formula; case; method; remark; result
reaction Ir(C2H4)2(Cp)* → Ir(cyclo[CCHCHCHCH])(C2H4)2* + H* on Ir(111) precovered with 5.6 CO per nm²; 1.61 nm² surface supercell; harmonic transition-state theory on r2SCAN+rVV10//rev-vdW-DF2; "the same calculation in rev-vdW-DF2 missed its lab check on clean surfaces' barriers; may be too fast, as any rise to the separated fragments isn't counted"; "base-10 logarithm of the forward reaction rate constant in s⁻¹ at 200 °C 10.6; base-10 logarithm of the forward reaction rate constant in s⁻¹ at 300 °C 11.0; base-10 logarithm of the forward reaction rate constant in s⁻¹ at 400 °C 11.3"
the reaction cyclo[CCCHCHCCHCHCH]* → CHCHCCCHCHCCH* on Rh(100); -; harmonic transition-state theory on optB88-vdW//rev-vdW-DF2; the same calculation in rev-vdW-DF2 missed its lab check on barriers; "base-10 logarithm of the forward reaction rate constant in s⁻¹ at 200 °C 4.7; base-10 logarithm of the forward reaction rate constant in s⁻¹ at 300 °C 6.3; base-10 logarithm of the forward reaction rate constant in s⁻¹ at 400 °C 7.4; log10 of the reverse rate constant in s⁻¹ at 300 °C -4.8"
*CH2CHCH → *C2H2 + *CH2 on the Al-terminated (100) facet of NiAl; -; harmonic transition-state theory on r2SCAN+rVV10//rev-vdW-DF2; the same calculation in rev-vdW-DF2 missed its lab check on barriers; "base-10 logarithm of the forward reaction rate constant in s⁻¹ at 200 °C 1.1; base-10 logarithm of the forward reaction rate constant in s⁻¹ at 300 °C 3.2; base-10 logarithm of the forward reaction rate constant in s⁻¹ at 400 °C 4.8; log₁₀(k_−1/s⁻¹), reverse step, per site with θ = 1 for each reacting adsorbate, T = 300 °C -1.1"
elementary step MoO2I2* → MoO2I* + I* on Zn-covered Mo(110) with 14.3 preadsorbed Zn atoms per nm²; 1.12 nm² surface supercell; harmonic transition-state theory on r2SCAN+rVV10//rev-vdW-DF2; "the same calculation in rev-vdW-DF2 missed its lab check on clean surfaces' barriers; an adsorbed state may be short-lived; it may split as it lands; may be too fast, as any rise to the separated fragments isn't counted"; "base-10 logarithm of the forward reaction rate constant in s⁻¹ at 200 °C 12.0; base-10 logarithm of the forward reaction rate constant in s⁻¹ at 300 °C 12.0; base-10 logarithm of the forward reaction rate constant in s⁻¹ at 400 °C 12.1"
CH3NCCH2* dissociating to CH2CNCH2* + H* on Al/Cu-terminated η2-CuAl(001) (b < c < a); -; harmonic transition-state theory on r2SCAN+rVV10//rev-vdW-DF2; "the same calculation in rev-vdW-DF2 missed its lab check on barriers; the barrier may be too low, as DFT didn't follow the whole path"; "base-10 logarithm of the forward reaction rate constant in s⁻¹ at 200 °C -2.6; base-10 logarithm of the forward reaction rate constant in s⁻¹ at 300 °C 0.1; base-10 logarithm of the forward reaction rate constant in s⁻¹ at 400 °C 2.0; log₁₀(k_−1/s⁻¹), reverse step, per site with θ = 1 for each reacting adsorbate, T = 300 °C 4.5; log10 of the reactive sticking coefficient at 300 °C 0.0"
the reaction CH3NCH* → CH3N* + CH* on Al-terminated D023-ZrAl3(110); -; harmonic transition-state theory on rev-vdW-DF2; this method missed its lab check on barriers; "base-10 logarithm of the forward reaction rate constant in s⁻¹ at 200 °C 4.3; base-10 logarithm of the forward reaction rate constant in s⁻¹ at 300 °C 5.7; base-10 logarithm of the forward reaction rate constant in s⁻¹ at 400 °C 6.8; log₁₀(k_−1/s⁻¹), reverse step, per site with θ = 1 for each reacting adsorbate, T = 300 °C -1.0"
reaction Ru(tmm)(CO)3* → Ru(tmm)(CO)2* + CO* on Ru(0001) precovered with 7.5 CO per nm²; 1.59 nm² cell, tmm: trimethylenemethane; harmonic transition-state theory on r2SCAN+rVV10//rev-vdW-DF2; "the same calculation in rev-vdW-DF2 missed its lab check on clean surfaces' barriers; an earlier saddle may be higher; may be too fast, as any rise to the separated fragments isn't counted"; "base-10 logarithm of the forward reaction rate constant in s⁻¹ at 200 °C 12.0; base-10 logarithm of the forward reaction rate constant in s⁻¹ at 300 °C 12.2; base-10 logarithm of the forward reaction rate constant in s⁻¹ at 400 °C 12.3; log10 of the reactive sticking coefficient at 300 °C, neglecting site blocking by the layer 0.0"
conversion of adsorbed Al(CH3)3Cl and adsorbed RuCl(CO)3 into adsorbed Ru(CH3)Cl(CO)3 and adsorbed Al(CH3)2Cl on Al/Ru-terminated RuAl(110); -; harmonic transition-state theory on r2SCAN+rVV10//rev-vdW-DF2; "the same calculation in rev-vdW-DF2 missed its lab check on barriers; the barrier may be far too high, as the path may not begin at the reactant's lowest pose; only an estimate, as no saddle converged; the slab's lower magnetic state isn't used"; "log10 of the forward rate coefficient in s⁻¹ per surface site at 200 °C, for unit coverages of the reactants -2.7; log10 of the forward rate coefficient in s⁻¹ per surface site at 300 °C, for unit coverages of the reactants 0.2; log10 of the forward rate coefficient in s⁻¹ per surface site at 400 °C, for unit coverages of the reactants 2.2; log₁₀(k_−1/s⁻¹), reverse step, per site with θ = 1 for each reacting adsorbate, T = 300 °C -8.7"